Computed values

Compound, Case, Functional, Remark, Result
Cu2O(100) with 5.6×10¹⁴ cm⁻² bridging OH (copper native oxide model), "reaction O-H* + WCl5 → O-WCl4* + HCl, lateral cell area: 1.43 nm²", optB88-vdW//r2SCAN+rVV10, not checked against measurements, "reaction energy before product desorption, relative to the separated reactants -1.91 eV; reaction energy between isolated reactants and isolated products -1.57 eV; product desorption energy 0.33 eV"
bare tungsten(110), "reaction HfCp(OMe)3 → HfC8H12O3* + H* + H* (in which further bonds part too; HfCp(OMe)3 = (cyclopentadienyl)trimethoxohafnium), lateral cell area: 1.13 nm²", r2SCAN+rVV10, not checked against measurements; other bonds change too, "reaction energy before product desorption, relative to the separated reactants -6.22 eV"
dissociation of adsorbed BH3 into adsorbed BH2 and H on Br-precovered Mo(110) (6.2 Br atoms per nm²), simulation cell of 1.12 nm² in the surface plane, RPBE//rev-vdW-DF2, not checked against measurements, ΔE_rxn (species adsorbed separately) -0.27 eV
CH3C(CH2)(CH3)NH2(ads) → CH3C(CH)(CH3)NH2(ads) + H(ads) on the Rh(111) surface, -, r2SCAN+rVV10//rev-vdW-DF2, not checked against measurements; the slab's lower magnetic state isn't used, ΔE_rxn (species adsorbed separately) -0.33 eV
Si3H8* + Cl* → SiH3SiH2SiH2* + HCl* on Si-terminated NiSi2(111), -, optB88-vdW//rev-vdW-DF2, not checked against measurements, ΔE_rxn (species adsorbed separately) 0.74 eV
(2×1) Si(100) with one chlorine atom chemisorbed on each atom of the surface dimers, "etch step (*Si)2(*SiCl)Si• + FNO(g) → (*Si)2(*SiCl)SiF + NO(g) (the dangling bond taking F from FNO), periodic slab with a lateral area of 1.18 nm²", HSE06-D3(BJ)//r2SCAN+rVV10, not checked against measurements; its electronic state is in doubt, reaction energy from separated reactants to adsorbed products -3.00 eV; desorption energy of the gas-phase product 0.08 eV
surface reaction AlH(CH3)* → Al(CH3)* + H* on the Al-terminated γ-TiAl(110) surface, -, r2SCAN+rVV10//rev-vdW-DF2, this method puts whole depositions too far uphill; the slab's lower magnetic state isn't used, ΔE_rxn (species adsorbed separately) -0.59 eV
reaction CNH2* → CNH* + H* on Si-terminated ZrSi2(021) (axes c < a < b), -, RPBE//rev-vdW-DF2, not checked against measurements, ΔE_rxn (species adsorbed separately) -0.15 eV
*CH3C(C)C(CH)CH2 + *O → *CH3C(C)C(C)CH2 + *OH on Ru(10-15), -, optB88-vdW//rev-vdW-DF2, not checked against measurements, ΔE_rxn (species adsorbed separately) -0.48 eV
"Mo(NH3)(CO)4_ads → Mo(NH3)(CO)3_ads + CO_ads on Mo2N(001) (β phase, Mo/N surface termination)", -, rev-vdW-DF2, this method puts whole depositions too far uphill, ΔE_rxn (species adsorbed separately) -0.30 eV
"H-covered Si(001)-2×1, with one P atom just under the site", "reaction H* + H* → H2(g) (recombinative desorption) at neighbouring atoms of two dimers in one row (Si-H and Si-H), 2.36 nm² cell", r2SCAN+rVV10, not checked against measurements, ΔE to the non-interacting products (reaction energy) 1.29 eV; surface reaction energy excluding product desorption 1.26 eV; E_des of the gaseous product 0.04 eV
reaction Ir(acac)3* + H* → Ir(acac)2* + Hacac* on Ir(111), "Hacac: acetylacetone (enol), acac: acetylacetonate", optB88-vdW//rev-vdW-DF2, this method puts whole depositions too far uphill, ΔE_rxn (species adsorbed separately) -0.87 eV